Simulation summary

* PmAgCr2O8 in I-4m2: r2SCAN NN Cr–O separation 1.64 Å, NN Pm–O separation 2.38 Å, NN Ag–O separation 2.41 Å
* KLu(CO$_{3}$)$_{2}$ in C2/c: r2SCAN VB1–VB2 splitting 0.14 eV
* Zr$_{3}$N in R$\bar{3}$c: r2SCAN average Bader volume of Zr 20.2 Å^3, average Bader volume of N 12.3 Å^3
* Ba3Cu4Si2 in C2/m: r2SCAN ε$_{2}$^inter(3 eV) 7.6, ε$_{2}$^inter(5 eV) 4.9
* Pd$_{15}$ZnBi$_{4}$ in P4/mmm: r2SCAN average net Bader charge per Pd atom -0.22 e, average net Bader charge per Zn atom 0.53 e, average net Bader charge per Bi atom 0.69 e
* C$_{13}$H$_{10}$ClN$_{3}$OS in P$\bar{1}$: HSE06 theoretical minimum direct energy gap 3.72 eV, theoretical energy gap including spin-orbit interaction 3.72 eV
* NaYPuBr$_{6}$ in P$\bar{3}$1c: r2SCAN+U net magnetization 0.67 Bohr magnetons per atom
* BaCu$_{2}$RhF$_{8}$ in C2/m: r2SCAN+U Ba 5p orbital occupancy per atom 6.0, barium 5p band centre (filled states only, Fermi level at zero) -12.38 eV, Cu 3d orbital occupancy per atom 9.5, copper 3d band centre (filled states only, Fermi level at zero) -3.00 eV, Rh 4d orbital occupancy per atom 7.1, rhodium 4d band centre (filled states only, Fermi level at zero) -3.19 eV
* K$_{2}$PdCl$_{4}$F$_{2}$ in I4/mmm: r2SCAN E$_{f}$ -1.67 eV/atom
* YMgRh$_{4}$Ga$_{2}$ in P4/mmm: r2SCAN average net Bader charge per Y atom 1.61 e, average net Bader charge per Mg atom 1.60 e, average net Bader charge per Rh atom -0.97 e, average net Bader charge per Ga atom 0.33 e
* V$_{7}$Ru$_{6}$B$_{8}$ in P6/m: r2SCAN cell volume per atom 10.2 Å³ per atom
* Ac$_{2}$SeS$_{2}$ in P$\bar{3}$m1: HSE06 theoretical minimum direct energy gap 3.64 eV, theoretical energy gap including spin-orbit interaction 3.21 eV, theoretical lowest direct energy gap with spin–orbit effects 3.47 eV